bare anatase TiO2(101), ligand transfer O* + CF4 → O-CF3* + F*, which hands F to a top Ti atom (originally bonded to 5 O), surface area of 1.55 nm² per cell by ωB97M-V//r²SCAN+rVV10 (remark: not checked against measurements) => activation energy Ea, referenced to the adsorbed state 2.64 eV, transition-state energy vs. reactants at infinite separation 2.34 eV, Eb,rev 3.69 eV, Ea,overall (largest rise from any state to a later one) 2.64 eV